When Nd3FeO6 (Cmc21, orthorhombic) is calculated with r2SCAN+U, the elastic constant (C44) is 50.0 GPa, the elastic constant (C55) is 43.5 GPa and the elastic constant (C66) is 44.6 GPa.

When La2PdInO6 (P21/c) is calculated with DFT-r2SCAN, the elastic constant (C44) is 66.5 GPa, the elastic constant (C55) is 52.0 GPa, the elastic constant (C66) is 50.9 GPa, the elastic constant (C15) is 5.6 GPa, the elastic constant (C25) is -2.1 GPa and the elastic constant (C35) is 9.8 GPa.

We ran DFT-r2SCAN on Au4Si (C2221, orthorhombic) and found that its elastic constant (C11) is 113 GPa, its elastic constant (C12) is 101 GPa, its elastic constant (C13) is 93.7 GPa, its elastic constant (C22) is 224 GPa, its elastic constant (C23) is 119 GPa and its elastic constant (C33) is 222 GPa.

We ran r2SCAN+rVV10 on SrLa4Se5 (C2/m, monoclinic) and found that its elastic constant (C44) is 30.7 GPa, its elastic constant (C55) is 45.2 GPa, its elastic constant (C66) is 66.6 GPa, its elastic constant (C15) is -10.1 GPa, its elastic constant (C25) is -21.6 GPa and its elastic constant (C35) is 29.9 GPa.

When TiMo2C2 (C2/c) is calculated with DFT-r2SCAN, the elastic constant (C44) is 155 GPa, the elastic constant (C55) is 202 GPa, the elastic constant (C66) is 127 GPa, the elastic constant (C15) is -43.1 GPa, the elastic constant (C25) is 8.5 GPa and the elastic constant (C35) is 9.3 GPa.

When Cd2GeAs4 (Pnma, orthorhombic) is calculated with DFT-r2SCAN, the elastic constant (C11) is 71.0 GPa, the elastic constant (C12) is 22.5 GPa, the elastic constant (C13) is 38.0 GPa, the elastic constant (C22) is 98.5 GPa, the elastic constant (C23) is 37.9 GPa and the elastic constant (C33) is 88.5 GPa.

When AuAlTe2 (P42/m, tetragonal) is calculated with r2SCAN+rVV10, the elastic constant (C16) is 1.3 GPa.

When YInTe2 (C2/m, monoclinic) is calculated with r2SCAN+rVV10, the elastic constant (C44) is 14.4 GPa, the elastic constant (C55) is 26.2 GPa, the elastic constant (C66) is 5.8 GPa, the elastic constant (C15) is 2.3 GPa, the elastic constant (C25) is 7.2 GPa and the elastic constant (C35) is -4.0 GPa.

We ran r2SCAN+rVV10 on BaZrAs2 (R-3m, rhombohedral) and found that its elastic constant (C11) is 117 GPa, its elastic constant (C12) is 33.6 GPa, its elastic constant (C13) is 49.9 GPa, its elastic constant (C33) is 136 GPa, its elastic constant (C44) is 58.2 GPa and its elastic constant (C14) is 23.0 GPa.

When AuRhTeO6 (P-31c) is calculated with DFT-r2SCAN, the elastic constant (C11) is 285 GPa, the elastic constant (C12) is 147 GPa, the elastic constant (C13) is 91.4 GPa, the elastic constant (C33) is 148 GPa, the elastic constant (C44) is 18.9 GPa and the elastic constant (C15) is -21.6 GPa.

When InSnTe (R-3m, rhombohedral) is calculated with r2SCAN+rVV10, the elastic constant (C11) is 60.8 GPa, the elastic constant (C12) is 20.4 GPa, the elastic constant (C13) is 13.8 GPa, the elastic constant (C33) is 37.2 GPa, the elastic constant (C44) is 10.6 GPa and the elastic constant (C14) is -1.3 GPa.

We ran DFT-r2SCAN on La2Pd4AgZn3 (P-4m2, tetragonal) and found that its elastic constant (C11) is 116 GPa, its elastic constant (C12) is 82.3 GPa, its elastic constant (C13) is 92.3 GPa, its elastic constant (C33) is 130 GPa, its elastic constant (C44) is 23.0 GPa and its elastic constant (C66) is 26.6 GPa.

When ordered Ba0.5Sr0.25Ca0.25Te (P2/m, monoclinic) is calculated with r2SCAN+rVV10, the elastic constant (C44) is 29.4 GPa, the elastic constant (C55) is 29.4 GPa, the elastic constant (C66) is 21.3 GPa, the elastic constant (C15) is -10.4 GPa, the elastic constant (C25) is 10.4 GPa and the elastic constant (C35) is 0.0 GPa.

We ran r2SCAN+rVV10 on Rb2(C6HO4Cl2)2(C6H2O4Cl2)·6H2O (P-1, triclinic) and found that its elastic constant (C45) is 1.6 GPa, its elastic constant (C46) is 1.3 GPa and its elastic constant (C56) is 0.2 GPa.

We ran DFT-r2SCAN on V3Mn4Al (Pmmm, orthorhombic) and found that its elastic constant (C11) is 187 GPa, its elastic constant (C12) is 55.8 GPa, its elastic constant (C13) is 57.6 GPa, its elastic constant (C22) is 224 GPa, its elastic constant (C23) is 12.9 GPa and its elastic constant (C33) is 227 GPa.

When MgGaCrO4 (P4122, tetragonal) is calculated with r2SCAN+U, the elastic constant (C11) is 345 GPa, the elastic constant (C12) is 108 GPa, the elastic constant (C13) is 146 GPa, the elastic constant (C33) is 301 GPa, the elastic constant (C44) is 115 GPa and the elastic constant (C66) is 80.7 GPa.

When C2H8N8O6Sr (C2/c, monoclinic) is calculated with r2SCAN+rVV10, the elastic constant (C44) is 9.3 GPa, the elastic constant (C55) is 8.1 GPa, the elastic constant (C66) is 13.6 GPa, the elastic constant (C15) is -0.2 GPa, the elastic constant (C25) is -1.6 GPa and the elastic constant (C35) is -12.4 GPa.

We ran DFT-r2SCAN on Er4Ni2InGe4 (C2/m, monoclinic) and found that its elastic constant (C44) is 75.3 GPa, its elastic constant (C55) is 53.4 GPa, its elastic constant (C66) is 71.7 GPa, its elastic constant (C15) is -12.5 GPa, its elastic constant (C25) is 8.3 GPa and its elastic constant (C35) is 2.6 GPa.

We ran DFT-r2SCAN on GdCuSn (P63mc, hexagonal) and found that its elastic constant (C11) is 160 GPa, its elastic constant (C12) is 57.4 GPa, its elastic constant (C13) is 49.4 GPa, its elastic constant (C33) is 114 GPa and its elastic constant (C44) is 66.9 GPa.

We ran DFT-r2SCAN on Nb4W3Mo4 (C2/m, monoclinic) and found that its elastic constant (C44) is 117 GPa, its elastic constant (C55) is 121 GPa, its elastic constant (C66) is 102 GPa, its elastic constant (C15) is 22.0 GPa, its elastic constant (C25) is -27.5 GPa and its elastic constant (C35) is 5.0 GPa.

We ran DFT-r2SCAN on ordered Hf0.5Zr2.5Zn2 (P4/mmm, tetragonal) and found that its elastic constant (C11) is 160 GPa, its elastic constant (C12) is 77.7 GPa, its elastic constant (C13) is 96.1 GPa, its elastic constant (C33) is 136 GPa, its elastic constant (C44) is 79.8 GPa and its elastic constant (C66) is 58.6 GPa.

We ran DFT-r2SCAN on P2Te3O11 (P21/c, monoclinic) and found that its elastic constant (C44) is 16.7 GPa, its elastic constant (C55) is 42.5 GPa, its elastic constant (C66) is 25.9 GPa, its elastic constant (C15) is -24.3 GPa, its elastic constant (C25) is -6.9 GPa and its elastic constant (C35) is 18.4 GPa.

We ran DFT-r2SCAN on HfZn11Al (C2/m, monoclinic) and found that its elastic constant (C46) is -1.6 GPa.

We ran DFT-r2SCAN on ScPt5B (P4/mmm, tetragonal) (remark: elastically unstable) and found that its elastic constant (C11) is 329 GPa, its elastic constant (C12) is 252 GPa, its elastic constant (C13) is 147 GPa, its elastic constant (C33) is 401 GPa, its elastic constant (C44) is -26.6 GPa and its elastic constant (C66) is 194 GPa.